Calculated properties

Task: estimate the r2SCAN result for the Mössbauer signal from 193Ir nuclei in BaIr3Sn2 in P6/mmm.
Answer: iridium quadrupole splitting Δ 0.70 mm/s, electric field gradient Vzz at Ir 4.56 ×10²¹ V/m² and ηQ(Ir) 0.04

Q: What does r2SCAN give for the Mössbauer signal from 193Ir nuclei in Ga8Ir2Mn in C2/m?
A: The iridium quadrupole splitting Δ is 2.13 mm/s, the electric field gradient Vzz at Ir is 12.9 ×10²¹ V/m² and the ηQ(Ir) is 0.66.

Q: What does r2SCAN give for the Mössbauer signal from 197Au nuclei in Al6Au2Pd in Immm?
A: The gold quadrupole splitting Δ is 0.12 mm/s, the electric field gradient Vzz at Au is 1.10 ×10²¹ V/m² and the ηQ(Au) is 0.23.

Q: What does r2SCAN give for the Mössbauer signal from 197Au nuclei in AuGdLa2O6 in P-1?
A: The gold quadrupole splitting Δ is 1.38 mm/s, the electric field gradient Vzz at Au is 12.9 ×10²¹ V/m² and the ηQ(Au) is 0.15.

Task: estimate the r2SCAN result for the Mössbauer signal from 197Au nuclei in AuGa3Ge2Mg3 in P-62m.
Answer: gold quadrupole splitting Δ 0.00 mm/s

Task: estimate the r2SCAN result for the Mössbauer signal from 197Au nuclei in Au2MgSc2 in P4/mbm.
Answer: gold quadrupole splitting Δ 2.51 mm/s, electric field gradient Vzz at Au 22.4 ×10²¹ V/m² and ηQ(Au) 0.58

Q: What does r2SCAN give for the Mössbauer signal from 197Au nuclei in Au2BaF8 in I422?
A: The gold quadrupole splitting Δ is -2.22 mm/s, the electric field gradient Vzz at Au is -20.9 ×10²¹ V/m² and the ηQ(Au) is 0.00.

Task: estimate the r2SCAN result for the 193Ir Mössbauer spectrum of ScIr2B2 in I4/mmm.
Answer: iridium quadrupole splitting Δ 3.99 mm/s, electric field gradient Vzz at Ir 25.9 ×10²¹ V/m² and ηQ(Ir) 0.00

Q: What does r2SCAN give for the Mössbauer signal from 197Au nuclei in AuNbRh2 in P4/mmm?
A: The gold quadrupole splitting Δ is -0.70 mm/s, the electric field gradient Vzz at Au is -6.59 ×10²¹ V/m² and the ηQ(Au) is 0.00.

Q: What does r2SCAN give for the 197Au Mössbauer spectrum of NiPt2Au in P4/mmm?
A: The gold quadrupole splitting Δ is 0.00 mm/s, the electric field gradient Vzz at Au is 0.046 ×10²¹ V/m² and the ηQ(Au) is 0.00.

Task: estimate the r2SCAN result for the Mössbauer signal from 197Au nuclei in AuBa4Pt3 in Pmm2.
Answer: gold quadrupole splitting Δ 2.16 mm/s, electric field gradient Vzz at Au 19.9 ×10²¹ V/m² and ηQ(Au) 0.39

Q: What does r²SCAN+rVV10 give for the 197Au Mössbauer spectrum of AuSn3Te2 in I4/mmm?
A: The gold quadrupole splitting Δ is -1.26 mm/s, the electric field gradient Vzz at Au is -11.9 ×10²¹ V/m² and the ηQ(Au) is 0.00.